Computed values

formula & system & theory & remark & ²⁹Si isotropic hyperfine coupling constant [MHz] & anisotropic ²⁹Si hyperfine constant b (A∥ = a + 2b) [MHz] \\
\hline
silicon & substitutional gold atom paired with a substitutional sulfur atom (Au$_{\mathrm{Si}}$–S$_{\mathrm{Si}}$), charge +1, spin 1, about C3v symmetry, nucleus: Si with 4 Si at 2.35 to 2.36 Å, 7.7 Å from the atom with the most spin, mean of 6 alike & r2SCAN on HSE06 geometries & the ground state is unsure; the isotropic part lacks core polarization & -4.54 & -1.13 \\